[DFT-HSE06] an O vacancy in amorphous Ga-Zn oxide (Ga:Zn = 1:1), mean over samples, Fermi level at the conduction band minimum, against ½O2 (remark: a learned potential made the glass; not checked against measurements): lowest formation energy plus long-range migration barrier (charge +2) = 4.92 eV
[harmonic transition-state theory on optB88-vdW//rev-vdW-DF2] Ru(10-11): cyclo[C(CHC)CH(O)CHCHCHCH]* → cyclo[C(CHC)CH(O)CHCCHCH]* + H* (remark: the same calculation in rev-vdW-DF2 missed its lab check on barriers): log10 of the forward rate constant in s⁻¹ (200 °C) = 6.9, log10 of the forward rate constant in s⁻¹ (300 °C) = 8.0, log10 of the forward rate constant in s⁻¹ (400 °C) = 8.7, log10 of the backward rate constant in s⁻¹ (300 °C, per site at unit coverages) = 7.2
[HSE06-D3(BJ)//r²SCAN+rVV10] Si(111) covered by 1 ML H (one per top Si atom), etch step (*Si)SiCl3 → *SiCl + SiCl2(g) (SiCl2 leaving; once the site has reacted with 2 HCl), simulation cell with a 1.15 nm² cross-section parallel to the surface (remark: r2SCAN+rVV10 missed its lab check on desorption): reaction energy (to the separated products) = 1.95 eV, desorption energy of the gaseous product = 0.50 eV
[rev-vdW-DF2] the reaction NH2NH* → NH2N* + H* on Hf/N-terminated HfN(100) (remark: not checked against measurements; the program warned about an electronic state): reaction energy (each species adsorbed separately) = 0.59 eV
[r²SCAN+rVV10] 2×1-reconstructed (100) face of germanium with one hydrogen atom chemisorbed on every dimer atom, loss peak (mostly the Ge-H stretch of GeH bonded to three Ge) in the infrared difference spectrum (after less before, reacting groups only, field normal to the surface, 20 cm-1 line width) of the step Ge-H* + SiMe3(NMe2) → Ge-NMe2* + SiHMe3, cell covering 1.3 square nanometres (remark: not checked against measurements; this method's intensities are noisy on Si and Ge, and weak ones by twofold or more; the product may have lower forms): infrared intensity lost (per cell, as that of one line of the same height) = 28 km/mol
[r²SCAN with a full core hole] amorphous In-Ga-Zn oxide (In:Ga:Zn = 1:2:1), O atom (neighbours Ga at 1.83 Å (which has 4 O), Zn at 1.99 Å (4 O), In at 2.13 Å (5 O)), defect-free, quenched sample 2, rearranged to a lower form, 1 eV broadening, energy scale calibrated to ZnO's measured peak (remark: such values missed their lab check; a learned potential made the glass): onset of the O K-edge absorption (where the cross-section reaches 0.25 Mb) = 531.88 eV, centroid of the O K-edge absorption (over 528 to 548 eV) = 538.31 eV, peak energy of the O K-edge absorption (1st of 2 peaks) = 533.3 eV, peak energy of the O K-edge absorption (2nd of 2 peaks) = 537.5 eV
[HSE06-D3(BJ)//r²SCAN+rVV10] H-terminated Si(001)-(2×1), reaction BCl3(g) + H* → BCl2* + HCl(g) (exchange with a surface group; the two bonds swap partners) at a surface Ge atom next to Ge, cell cross-section 2.36 nm² parallel to the surface (remark: not checked against measurements): adsorption energy before reaction (negative if bound) = -0.35 eV, reaction energy (from the separated reactants to the separated products) = 0.39 eV, reaction energy (from the separated reactants to the adsorbed products, before desorption) = 0.21 eV, desorption energy of the gaseous product = 0.18 eV
[r²SCAN+rVV10//rev-vdW-DF2] bond scission of adsorbed Mo(CH₂CHCHCH₂)₂ that gives Mo(CH₂CHCHCH₂)(CH₂CHCCH₂)* and H* on molybdenum (110) (remark: this method puts whole depositions too far uphill): reaction energy (each species adsorbed separately) = -0.41 eV